DFT results

Task: estimate the r²SCAN result for NbCa₂N₃ (C2/c).
Answer: ΔH_f -1.4 eV per atom

Task: estimate the r²SCAN result for Ca₂Rb₂Si₃O₉ (Pc).
Answer: energy above hull (E_hull) 0.0 meV per atom, cohesive energy 5.83 eV per atom and theoretical density 3.08 g/cm^3